Computed values

At the PBEsol level, neutral Ir on the W site in cubic Ir3W in Pm-3m, no. 221 (32-atom simulation cell) shows a density of states within about 0.4 eV of the Fermi energy of 0.722 states/eV per atom.

According to PBEsol, a neutral vacant C site (next to 6 Ta) in monoclinic NbTa2CN2 in Cm, no. 8 (36-atom simulation cell) has a density of states within about 0.4 eV of the Fermi energy of 0.369 states/eV per atom.